Computed values

When an H that isn't a hydroxyl's at an O vacancy holding one H (charge 0; with one electron trapped on metals) in a-In–Ga–Zn–O with cation ratio In:Ga:Zn = 5:1:6 is calculated with HSE06 on r²SCAN geometries (remark: not checked against measurements; a learned potential made the glass; such forms are almost never the stable ones; most sites may ionize in a larger cell; some sites aren't minima in HSE06), the isotropic ¹H hyperfine coupling (mean over 6 sites) is 80 MHz, the isotropic ¹H hyperfine coupling (lowest of 6 sites) is 6 MHz, the isotropic ¹H hyperfine coupling (highest of 6 sites) is 322 MHz and the scatter (1σ) of the isotropic ¹H hyperfine coupling (over 6 sites) is 121 MHz. We ran r²SCAN-D4/SMD//B3LYP-D4 with no outer waters on the reaction of [Co(H2O)6]²⁺ with HO2⁻ in water to give [Co(HO2)(H2O)5]⁺ and H2O (ligand, in any protonation state: peroxide) (remark: the same calculation in ωB97M-V/SMD missed its lab check; the method's mean absolute error on like measurements is 8.8 log units) and found that its log10 of the binding constant at 25 °C is 14.3. When wurtzite GaN with 16.7% Zn and 16.7% Hf on the cation sublattice (σ = 0, single SQS configuration, Ga32Zn8Hf8N48) is calculated with r²SCAN+rVV10, the volume per cation site is 23.97 Å³, the c/a ratio is 1.600 and the mean internal parameter u is 0.3814. When an O atom (bonded to 4 In; 2.64 Å from the defect) at interstitial H (charge -1; as H on metal; nearest metals In at 1.9 Å, In at 2.0 Å, In at 3.2 Å, In at 3.4 Å and In at 3.5 Å) in amorphous ternary oxide containing indium and gallium in a mole ratio of 3 to 1 is calculated with LAK on r²SCAN geometries (remark: such values missed their lab check; a learned potential made the glass; usually not the lowest form at this charge), the quadrupole coupling C_Q of ¹⁷O is 2.18 MHz. When the gas-phase dissociative ionization e⁻ + BEt2Cl → BEt2⁺ + Cl + 2 e⁻ is calculated with r²SCAN-D4//ωB97X-D3(BJ) (remark: not checked against measurements), the thermochemical threshold energy at 0 K is 11.21 eV. When a single gas-phase pair of neutral F and Lu atoms (lowest electronic state found, interaction energy divided by the bare nuclear Coulomb repulsion) is calculated with scalar-relativistic r²SCAN (remark: not checked against measurements), the screening function (1.1 Å apart) is 0.00365, the screening function (1.2 Å apart) is 0.00210, the screening function (1.3 Å apart) is 0.000948, the screening function (1.4 Å apart) is 0.000103, the screening function (1.5 Å apart) is -0.000504 and the screening function (1.6 Å apart) is -0.000929. We ran ωB97M-V//ωB97X-D3(BJ) on gaseous Sn(NH2)2 (name: diamidotin) (remark: not checked against measurements) and found that its vertical ionization energy is 8.96 eV, its adiabatic ionization energy is 8.49 eV, its adiabatic electron affinity is 0.07 eV and its anion vertical detachment energy is 0.55 eV. When Ruddlesden-Popper Sr3Ti2O7 with 2 K for Sr and 2 Ta for Ti in 2 formula units (lowest arrangement found, stress-free, space group C2, the ideal Ruddlesden-Popper cell's axes a ≤ b) is calculated with r²SCAN+rVV10 (remark: not checked against measurements), the lattice constant a is 3.913 Å, the lattice constant b is 3.914 Å, the lattice constant c is 20.973 Å, the volume per formula unit is 160.59 Å³ and the mean bond angle at the anions that join octahedra is 166.9 degrees. We ran PBEsol ΔSCF on r²SCAN geometries on interstitial Mo in zinc-blende GaAs [F-43m] (charge 0, atom: Ga with 4 As at 2.41 to 2.50 Å and 1 Mo at 2.56 Å, 2.6 Å from the defect) (remark: such values missed their lab check, which had only other elements; one k-point can split like atoms by about 0.3 eV) and found that its core-level Ga 2p binding-energy shift (relative to the perfect crystal) is -0.17 eV. When SrRh2As2 [I4/mmm] (r2SCAN structure) is calculated with LAK, the product ρλ of resistivity and mean free path (constant mean free path, along a) is 14.1 ×10⁻¹⁶ Ω m², the product ρλ of resistivity and mean free path (constant mean free path, along c) is 17.0 ×10⁻¹⁶ Ω m² and the product ρλ of resistivity and mean free path (constant mean free path, from the conductivity's mean over directions) is 15.0 ×10⁻¹⁶ Ω m². We ran LAK on r²SCAN geometries on an O atom (bonded to 3 Ga; 3.57 Å from the defect) at an O vacancy holding one H (charge -1; as H on metal; the missing O was bonded to 3 Ga; nearest metals Ga at 1.1 Å, Ga at 1.6 Å, Ga at 2.5 Å, Ga at 3.1 Å and Ga at 3.4 Å) in amorphous form of Ga2O3 (remark: such values missed their lab check; a learned potential made the glass; metals trap two of the electrons, and in HSE06 such forms are almost never as stable as charge +1) and found that its quadrupole coupling C_Q of ¹⁷O is 5.73 MHz. When the reaction HF(g) → HF(surface, split or whole) on HF-covered Si(100), 0.8 molecules/nm² adsorbed on the clean p(2×2) buckled-dimer reconstruction (1.18 nm² supercell) is calculated with RPBE//r²SCAN+rVV10 (remark: r2SCAN+rVV10 missed its lab check on metals), the mean reaction energy (from zero up to this coverage) is -2.53 eV. When Y-substituted wurtzite Al0.67Sc0.33N (16.7% cation-site substitution) ((0001) film, -2% biaxial strain, one Al24Sc16Y8N48 SQS) is calculated with r2SCAN (remark: not checked against measurements), the static permittivity perpendicular to c (at fixed strain) is 10.51 and the static permittivity along c (at fixed strain) is 13.95. We ran RPBE on r²SCAN+rVV10 geometries on a single Ga atom on unsupported monolayer hexagonal BN with a six-atom ring hole passivated by 6 H, one per rim atom (remark: the same calculation in r2SCAN+rVV10 missed its lab check) and found that its binding energy (at its deepest site, against the free atom, positive if bound) is 0.17 eV, its energy relative to the free atom (at the transition state for passing through) is 0.81 eV, its energy relative to an adatom on the pristine sheet (at its deepest site) is -0.24 eV and its energy relative to an adatom on the pristine sheet (at the transition state for passing through) is 0.74 eV. When an isolated pair of neutral Zr and Re atoms (lowest electronic state found) is calculated with scalar-relativistic r²SCAN, the energy of the next electron configuration found above the lowest (0.35 Å apart) is 0.19 eV, the energy of the next electron configuration found above the lowest (0.4 Å apart) is 0.96 eV, the energy of the next electron configuration found above the lowest (0.45 Å apart) is 0.08 eV, the energy of the next electron configuration found above the lowest (0.5 Å apart) is 0.14 eV, the energy of the next electron configuration found above the lowest (0.6 Å apart) is 0.35 eV and the energy of the next electron configuration found above the lowest (0.7 Å apart) is 0.59 eV. When dissociative electron attachment to gas-phase TaH2Cl yielding TaHCl⁻ + H is calculated with r²SCAN-D4//ωB97X-D3(BJ) (remark: not checked against measurements; a ground state's spin is unsure), the thermochemical threshold energy at 0 K is 2.11 eV. We ran B3LYP-D4/C-PCM on the second transition state in the aqueous cleavage of the Al-O bond of Al(OH)2(H2O)-OSi(OH)3 (a cluster model of a silicate of Al) by HF2⁻ with NH4⁺ (3 further explicit waters, etchant at 1 mol/L, its parts already together, a path on which the metal first binds the new group; at this point: Al-F forms) and found that its Al-O distance (bond to the leaving group) is 1.750 Å, its magnitude of the imaginary frequency is 146 cm-1, its Al-F distance (forming bond) is 2.510 Å and its angle between the forming bond and the bond to the leaving group is 86 degrees. We ran RPBE on Ag at the Mo(001)/TiN(001) coincidence interface (area per solute 0.79 nm², supercell with 8:9 surface cells, rotation angle 45°, in-plane strains in TiN of -0.7% and -0.7%) (remark: the same calculation in r2SCAN missed its lab check; an idealized interface, with no sites tried inside the TiN) and found that its Rice-Wang change in the work of separation per solute atom (negative if embrittling) (solute on the Mo fracture surface) is -0.39 eV. We ran r²SCAN+rVV10 on wurtzite AlN with Y on 25% of the cation sites (stress-free, one quasi-random Al36Y12N48 cell, lowest unconstrained path found for polarization reversal in 48 formula units) and found that its volume per cation site (at the transition state) is 24.44 Å³, its c/a ratio (at the transition state) is 1.588 and its theoretical band gap (at the transition state) is 3.04 eV. We ran DLPNO-CCSD(T)/CBS//B3LYP-D4 plus ωB97M-V/SMD solvation on Ge–Si bond cleavage in GeH3-SiH3 (a cluster model of SiGe) by F⁻ in aqueous solution (with 3 extra water molecules treated explicitly, 1 mol L⁻¹ etchant, direct pathway involving no adduct) (remark: this method missed its lab check; the change with temperature is unreliable; ωB97M-V's barriers for Ge and SiGe are far above those from measured etch rates) and found that its log10 of the Eyring rate per bond in s⁻¹ (80 °C, 1 mol/L of etchant) is -15.4. We ran r²SCAN+rVV10//rev-vdW-DF2 on the reaction Ni(iPr-dad)2(g) + 6 Al(CH3)2Cl(g) → NiAl3(s) + 3 Al(CH3)Cl2(g) + 6 CH3CCH(g) + 3/2 C2H2(g) + 4 HCN(g) + 14 H2(g) (iPr-dad: 1,4-diisopropyl-1,4-diazabutadiene) (remark: this method missed its lab check, putting depositions too far uphill) and found that its electronic reaction energy is 28.06 eV, its reaction free energy with each gas at 1 bar (200 °C) is 10.82 eV, its reaction free energy with each gas at 1 bar (300 °C) is 7.94 eV and its reaction free energy with each gas at 1 bar (400 °C) is 5.03 eV. When the gas-phase reaction ZnCl(OMe) → Zn(OMe) + Cl is calculated with a collision-limit estimate on r²SCAN-D4//PBE0-D3(BJ) (remark: not checked against measurements), the log10 of an upper bound on the high-pressure rate constant in s⁻¹ (200 °C) is -30.6, the log10 of an upper bound on the high-pressure rate constant in s⁻¹ (300 °C) is -22.3 and the log10 of an upper bound on the high-pressure rate constant in s⁻¹ (400 °C) is -16.5. We ran LAK on r²SCAN geometries on a Ga atom (bonded to 5 O; to 4 O without the defect; 3.04 Å from the defect) at interstitial H (charge -1; as H on metal; nearest metals Ga at 1.7 Å, Zn at 1.7 Å, Ga at 3.0 Å, In at 3.3 Å and Ga at 3.4 Å) in amorphous form of InGaZnO4 (remark: such values missed their lab check; a learned potential made the glass; the structure isn't a minimum in HSE06; usually not the lowest form at this charge) and found that its quadrupole coupling C_Q of ⁷¹Ga is 19.7 MHz. When the reaction MoO2F2(g) + 2 H2(g) + 2/3 NH3(g) → Mo(s) + 1/3 N2(g) + 2 H2O(g) + 2 HF(g) is calculated with CCSD(T) with measured sublimation enthalpies, the reaction enthalpy at 298 K is -0.56 eV. When gaseous TiF4(PMe3) (name: tetrafluoro(trimethylphosphine)titanium) is calculated with ωB97X-D3(BJ), the zero-point energy is 3.396 eV. We ran HISS on a Si dangling bond (backed by three Si) near the interface of La-doped HfO2/SiO2 on Si(001) (0.7 Å into the Si from interface 4, the lower (001) face of Si against SiO2, Fermi level at the VBM of Si, against H2 molecules) (remark: one site in one model; not checked against measurements) and found that its formation energy from the H-passivated site (charge +1) is 0.77 eV, its formation energy from the H-passivated site (charge 0) is 1.01 eV and its formation energy from the H-passivated site (charge -1) is 2.39 eV. We ran TASK on r²SCAN geometries on SiGe (F-43m) with Al on 1.56% of the Ge sites (3.7×10²⁰ cm⁻³) (ordered alloy, periodic array of neutral dopants, at the undoped r2SCAN lattice, no spin-orbit coupling) (remark: not checked against measurements) and found that its shift of the valence band edge on doping (aligned at the host's cores) is 0.066 eV, its spectral weight kept by the valence band edge is 97 %, its share of the valence band edge on Al is 1.4 %, its shift of the conduction band edge on doping (aligned at the host's cores) is 0.025 eV, its spectral weight kept by the conduction band edge is 99 % and its share of the conduction band edge on Al is 0.3 %. When a Cl atom (in Cl3Si; bonded to Si; one of 2 alike) of reacted SiCl4 (split into Cl3Si (on Al and Ni) and Cl (on Al and Ni)) on clean (110)-oriented NiAl surface (adsorption density 1.08 nm⁻²) is calculated with PBEsol ΔSCF on r²SCAN+rVV10 geometries (remark: not checked against measurements; other products may be lower), the core-level Cl 2p3/2 binding-energy shift (relative to Cl bonded to Si in gaseous SiCl4, after adding the adsorbate-free surface's work function) is -2.77 eV. When the gas-phase dissociative electron attachment e⁻ + GeH(NMe2)2 → GeH(NMe2)⁻ + NMe2 is calculated with ωB97M-V//ωB97X-D3(BJ) (remark: not checked against measurements), the thermochemical threshold energy at 0 K is 0.97 eV. When the unimolecular gas-phase decomposition of TaF3(OH) to TaF3 + OH is calculated with ωB97M-V//ωB97X-D3(BJ) (remark: not checked against measurements), the bond dissociation energy at 0 K is 4.65 eV. We ran r²SCAN + SOC on Ta3AlC2 MAX phase (remark: not checked against measurements) and found that its Fermi surface area summed over both spins is 2.61 Å⁻², its mean Fermi velocity is 3.95 ×10⁵ m/s and its density of states at the Fermi level is 0.0565 states/(eV atom). When gaseous HfCl3Br⁻ (doublet, anion of: bromotrichlorohafnium) is calculated with ωB97X-D3(BJ), the zero-point energy is 0.099 eV, the lowest harmonic wavenumber is 54 cm-1 and the highest harmonic wavenumber is 328 cm-1.